Q: What does r²SCAN+SOC give for the point defect V_B^{×} in Ir5La2B4 [#69] (33-atom simulation cell)?
A: The DOS within ~0.4 eV of EF is 0.206 states/eV per atom.